compound & space group & system & theory & remark & result \\
\hline
NbSnS2Se2 & P-3m1 & neutral S-on-Se antisite, 24-atom cell, from the pure elements & r²SCAN+D3(BJ)+SOC & - & formation energy -0.39 eV \\
CaNiO3 & R-3c & Y substituting for Ca, 1 in 8 & DFT-r2SCAN & - & substitution energy -3.96 eV \\
Pt$_{3}$RhSb$_{8}$ & R$\bar{3}$ & - & DFT-PBEsol & doubtful & density of states within about 0.4 eV of the Fermi level 0.389 states/eV per atom \\
Cu$_{2}$La$_{2}$O$_{5}$ & Pbam & (100) facet, film thickness 8.1 Å & vdW-DF3-opt1 & - & work function 3.71 eV \\
Pb$_{7}$Se$_{2}$Te$_{5}$ & P$\bar{1}$ & Sn$_{\mathrm{Pb}}$ center (site 1 of 4), 1 out of 14 & DFT-PBEsol & - & substitution energy 0.19 eV \\
Al$_{4}$NiPt$_{2}$ & R$\bar{3}$m & (10$\bar{1}$0) facet, film thickness 6.0 Å & DFT-r2SCAN & - & density of states within about 0.2 eV of the Fermi level 0.385 states/eV per atom \\
CdK$_{2}$GeS$_{4}$ & I$\bar{4}$2m & - & B3LYP & - & calculated band gap 4.11 eV \\
Hf3Sn2S5Se5 & P3m1 & In substituting for Sn (site 2 of 2), 1 in 6 & BEEF-vdW & doubtful: it includes the strain energy of another functional's geometry & substitution energy 0.37 eV \\
Sn$_{2}$ZrSe$_{6}$ & P$\bar{3}$1m & - & DFT (LDA) & - & density of states within about 0.2 eV of the Fermi level 0.224 states/eV per atom \\
Ti$_{2}$LaKO$_{6}$ & Imm2 & N$_{\mathrm{O}}$ center (site 2 of 3), 1 out of 24 & DFT-PBEsol & - & net spin moment of the cell 1 μB; largest spin moment on one atom 0.587 μB \\
MgZn5S5Se & R3m & As substituting for S (site 4 of 5), 1 in 20 & DFT-r2SCAN & - & lattice constant a 3.871 Å; lattice constant c 57.52 Å; mean distance from the doped site to its 4 nearest neighbours 2.486 Å; change in volume per atom 0.709 % \\
SnV$_{2}$ & I4/mmm & (101) facet, film thickness 9.1 Å & DFT (LDA) & - & magnetic moment 0.00 μB per atom \\
PbAt$_{2}$ & R$\bar{3}$m & 2D slab, 1-layer-thick film & rVV10 & - & electron affinity 4.06 eV \\
AlPdPt & Pnma & neutral Pt$_{\mathrm{Pd}}$ center, 24-atom cell, μ$_{i}$ = μ$_{i}$(pure element) & SCAN & doubtful: it includes the strain energy of another functional's geometry & formation energy -0.11 eV \\
Cu$_{2}$MgI$_{4}$ & I$\bar{4}$2m & - & DFT-r2SCAN & - & volume 32.6 Å³ per atom \\
GaS & R$\bar{3}$m & vanadium atom occupying a S lattice site, doped with 12.5% vanadium & r²SCAN+D3(BJ)-ATM & doubtful: the moment doesn't fit the electron count, so bands are partly filled on this k-mesh & net spin moment of the cell 2.44 μB; largest spin moment on one atom 2.342 μB \\
Ti$_{2}$Ge & I4/mcm & - & DFT-HSE06 & - & density of states within about 0.4 eV of the Fermi level 0.370 states/eV per atom \\
MoV$_{4}$Ti & Cmmm & - & r²SCAN+SOC & - & density of states within about 0.4 eV of the Fermi level 1.275 states/eV per atom \\
Cd$_{2}$Au$_{6}$Mn & C2/m & - & DFT-r2SCAN & not the ground state & magnetic moment 0.48 μB per atom \\
4Hb-TaS2 & P63/mmc & V substituting for Ta (site 1 of 2), 1 in 12 & DFT-PBEsol & doubtful: it includes the strain energy of another functional's geometry & substitution energy 0.47 eV \\
AlInCu$_{2}$Te$_{4}$ & I$\bar{4}$ & - & PBEsol+D3(BJ) & - & calculated smallest direct gap 0.674 eV \\
Al$_{4}$BaO$_{7}$ & P6$_{3}$/m & - & DFT-HSE06 & - & formation energy -3.16 eV per atom \\
Zn$_{2}$HgS$_{3}$ & - & (11$\bar{2}$0)-oriented film, thickness: approx. 8 Å, indexing: ordered cell, substitution: Se for outermost S & DFT-r2SCAN & - & electron affinity 4.05 eV \\
VCaB$_{4}$ & P6/mmm & (11$\bar{2}$0) facet, film thickness 7.6 Å & DFT-PBEsol & - & density of states within about 0.2 eV of the Fermi level 0.332 states/eV per atom \\
SnInY$_{4}$C$_{2}$ & P$\bar{6}$m2 & neutral In$_{\mathrm{i}}$ center, 32 atoms per supercell & DFT-r2SCAN & - & density of states within about 0.4 eV of the Fermi level 0.371 states/eV per atom \\
AuPtRh$_{2}$Mg$_{4}$ & R$\bar{3}$m & neutral V$_{\mathrm{Pt}}$ center, 32 atoms per supercell & DFT-HSE06 & - & density of states within about 0.4 eV of the Fermi level 0.195 states/eV per atom \\
Al$_{3}$GaSbPAs$_{2}$ & Amm2 & - & GFN1-xTB (tight binding) & - & highest zone-centre vibration of the computed cell 387.0 cm⁻¹ \\
palmierite-type Nb$_{2}$Ba$_{3}$O$_{8}$ & R$\bar{3}$m & Hf$_{\mathrm{Nb}}$ center, 1 out of 4 & DFT-PBEsol & - & substitution energy 1.97 eV \\
RhCoCa$_{3}$O$_{6}$ & R$\bar{3}$c & neutral Ca$_{\mathrm{Co}}$ center, 44-atom cell, μ$_{i}$ = μ$_{i}$(pure element) & DFT (LDA) & doubtful: it includes the strain energy of another functional's geometry & formation energy -5.05 eV \\
TiHfSiGeO$_{8}$ & Imm2 & - & BEEF-vdW & - & hole mass (harmonic mean over directions) 1.816 m_e; highest zone-centre vibration of the computed cell 827.9 cm⁻¹ \\
BiSn$_{4}$Ga$_{2}$As & I$\bar{4}$ & - & r²SCAN+SOC & - & formation energy 0.00 eV per atom \\
CoRhW$_{2}$ & I4/mmm & Ni$_{\mathrm{Rh}}$ center, 1 out of 8 & DFT (LDA) & - & density of states within about 0.4 eV of the Fermi level 0.664 states/eV per atom \\